Computed values

r2SCAN meta-GGA gives tetragonal Mn8Al7As [I4/mmm, No. 139] (two dopants in close proximity) a density of states within about 0.4 eV of the Fermi level of 0.564 states/eV per atom, a spin polarisation near the Fermi level of -43.17 %, a net spin moment of the cell of 51.55 μB and a largest spin moment on one atom of 3.426 μB.
optB88-vdW gives a (100)-oriented surface of orthorhombic CsRb4I5 [Immm, No. 71] (7.8 Å thick film) a calculated band gap of 2.96 eV.